{"compound": "low-density non-crystalline InGaZnO4 (mass density 4.75 g/cm³)", "system": "O atom (bonded to 3 In and 1 Ga; to 3 In without the defect; 2.45 Å from the defect) at an O vacancy (charge +2; the missing O was bonded to 1 In, 1 Ga and 1 Zn; nearest metals Ga at 2.1 Å, In at 2.5 Å, Zn at 2.5 Å, In at 3.3 Å and Ga at 3.4 Å)", "method": "HSE06 on r2SCAN geometries", "remark": "such values missed their lab check; a learned potential made the glass", "quadrupole coupling C_Q of ¹⁷O [MHz]": 2.22}